With GGA-PBEsol, we obtain for CdS in F-43m (on the lattice of CdSe) a mean nearest-neighbour distance of 2.637 Å and an average distance from the S site to its 4 nearest neighbors of 2.637 Å.

Calculations on Al3GaO6 in No. 148 ([0001] axis strained by +3%, remaining dimensions unchanged) with GGA-PBEsol yield a mean nearest-neighbour distance of 1.880 Å, a shortest O–X distance (X in the first shell) of 1.855 Å and a distance from oxygen to the furthest atom in its first coordination sphere of 2.035 Å.